1. GdCuO2 in P63/mmc: r²SCAN mean force-constant self-term for Gd 201 N/m, mean force-constant self-term for Cu 186 N/m, mean force-constant self-term for O 191 N/m
2. AgHg2AlS4 in I-42m: r²SCAN mean force-constant self-term for Ag 42 N/m, mean force-constant self-term for Hg 66 N/m, mean force-constant self-term for Al 193 N/m, mean force-constant self-term for S 131 N/m
3. αII-vanadium oxyphosphate: r2SCAN+rVV10 mean force-constant self-term for V 652 N/m, mean force-constant self-term for P 942 N/m, mean force-constant self-term for O 353 N/m
4. orthorhombic BiAsS3 in Pnma, #62: r2SCAN+rVV10 mean force-constant self-term for Bi 99 N/m, mean force-constant self-term for As 107 N/m, mean force-constant self-term for S 90 N/m